Calculated properties

Formula  Symmetry  Theory  Result
tetragonal LiCmTiO4  P4/nmm  r²SCAN  separation of the two highest valence bands in the VBM spin channel 0.24 eV
orthorhombic Ca3Ga4  Immm  r²SCAN  Ca 3d PDOS at EF (states/eV/Ca atom) 0.40; Ga 4s PDOS at EF (states/eV/Ga atom) 0.008; Ga 4p PDOS at EF (states/eV/Ga atom) 0.59
monoclinic Li4PtGeO6  C2  r²SCAN  mean Li Bader volume 2.9 Å3; mean Pt Bader volume 12.3 Å3; mean Ge Bader volume 6.1 Å3; mean O Bader volume 12.6 Å3
orthorhombic BaLaCuTe3  Pnma  HSE06  computed bandgap energy 1.37 eV
Cs3ThPu2Se6  C2/m  r2SCAN+rVV10  electronic DOS at the Fermi energy 0.75 per eV per atom
orthorhombic Hf4AlN2  Cmcm  r²SCAN  real relative permittivity (n² − k²) at 633 nm 0.50; imaginary part of the dielectric function at 633 nm 18
rhombohedral Cs4Ce3USe8  R-3m  r2SCAN+rVV10  opposite-spin valence band edge below the VBM 2.09 eV; opposite-spin conduction band edge above the CBM 0.21 eV
ScCrC2  P63/mmc  r²SCAN  number of 3d electrons per scandium atom in filled states 1.8; centre of gravity of the occupied Sc 3d states with respect to the Fermi energy -3.36 eV; number of 3d electrons per chromium atom in filled states 5.0; centre of gravity of the occupied Cr 3d states with respect to the Fermi energy -3.04 eV; number of 2p electrons per carbon atom in filled states 3.3; centre of gravity of the occupied C 2p states with respect to the Fermi energy -5.14 eV
trigonal NaTlTiF6  P312  r2SCAN shifted to the HSE06 gap  zero-frequency electronic refractive index 1.57; optical permittivity ε_opt 2.46; real refractive index (589 nm) 1.59; birefringence in the long-wavelength limit 0.005; birefringence at a wavelength of 589 nm 0.007; Vd 34
tetragonal Nb3Rh2Pt  P4/mmm  r²SCAN  computed bandgap energy 0.00 eV
orthorhombic CaNiPdO4  Imma  r2SCAN+U shifted to the HSE06 gap  index of refraction for a-polarized light (589 nm) 2.34; index of refraction along b at a wavelength of 589 nm 2.58; refractive index for 589 nm light polarised parallel to the c-axis 2.58
tetragonal Ni12Cu3Zn  P4/mmm  r²SCAN  computed bandgap energy 0.00 eV
trigonal ordered Ba0.5Sr0.5ZnSi  P-3m1  r²SCAN  EFG tensor eigenvalue Vzz for Si -0.87 ×10²¹ V/m²; Si quadrupolar asymmetry parameter ηQ 0.00
Li3Cr2TiO6  P-1  r2SCAN+U  hull distance 27 meV/atom; mass density 4.15 g cm⁻³
tetragonal TlLaO  P4/nmm  HSE06  computed energy gap including spin-orbit interaction 0.00 eV
La2RhGa8  P4/mmm  r²SCAN  R at λ = 450 nm 64 %; R at λ = 550 nm 66 %; R at λ = 633 nm 65 %; R at λ = 650 nm 65 %
C14H6BiClN2O4  P-1  r2SCAN+rVV10  mean net atomic charge of Bi from Bader analysis 1.97 e; mean net atomic charge of C from Bader analysis 0.40 e; mean net atomic charge of O from Bader analysis -1.25 e; mean net atomic charge of N from Bader analysis -1.36 e; mean net atomic charge of H from Bader analysis 0.12 e; mean net atomic charge of Cl from Bader analysis -0.61 e
trigonal CsBaUCl6  P-31c  r2SCAN+U  mean Cs Bader volume 40.6 Å3; mean Ba Bader volume 28.4 Å3; mean U Bader volume 22.0 Å3; mean Cl Bader volume 37.9 Å3
orthorhombic La2ZnO4  Pnma  r2SCAN shifted to the HSE06 gap  index of refraction for a-polarized light (589 nm) 1.96; index of refraction along b at a wavelength of 589 nm 1.96; refractive index for 589 nm light polarised parallel to the c-axis 1.94
ScNiSi2  Immm  r²SCAN  absorptive part of the interband relative permittivity at 0.5 eV 44; absorptive part of the interband relative permittivity at 0.75 eV 29; absorptive part of the interband relative permittivity at 1 eV 21; absorptive part of the interband relative permittivity at 1.25 eV 22; absorptive part of the interband relative permittivity at 1.5 eV 23; absorptive part of the interband relative permittivity at 2 eV 19
orthorhombic KTl3Br4  Cmmm  r2SCAN+rVV10 shifted to the HSE06 gap  energy at which direct absorption first reaches 1 per micrometre 3.03 eV; computed absorption onset relative to the band gap 0.12 eV; energy at which direct absorption first reaches 10 per micrometre 3.97 eV; direct optical absorption coefficient α at λ = 589 nm 0.00 per μm; ideal solar cell efficiency for a 0.5 μm thick absorber with direct absorption only 4.2 %
2H delafossite silver indium oxide  -  r²SCAN  band-gap shift per unit pressure 17.2 meV/GPa; computed band-gap deformation potential dE_g/d ln V -2.10 eV; computed direct-gap volume deformation potential aV -3.08 eV; inverse volume compressibility 123 GPa
tetragonal TaV2Ga2  P4/mbm  r²SCAN  magnetic moment per atom 0.00 μB per atom
hexagonal YSc3Mg3  P63/m  r²SCAN  shortest Sc–Mg distance 3.16 angstrom; shortest Y–Mg distance 3.27 angstrom